DFT results

## Ru monomer on Mo(110) with a quarter of the first-layer atoms replaced by Co
PBEsol results
remark: the added element's arrangement is assumed
closest Mo separation at the diffusion saddle point (lowest-barrier hop): 2.26 angstrom
elevation above the unadsorbed surface's outermost atom at the activated state of the easiest hop: 1.77 angstrom
Bader charge at the saddle point for the most favorable hop: -0.46 e
abs(m_s) of the adatom from Hirshfeld partitioning, saddle point of the lowest-barrier hop: 0.03 μB